C(CHCH)CHCHCHCH ring adsorbed on Ru(10-11) by rev-vdW-DF2 → d_min(C–Ru), adsorbate C to surface Ru 2.05 angstrom, maximum C-C bond length within the adsorbate 1.48 angstrom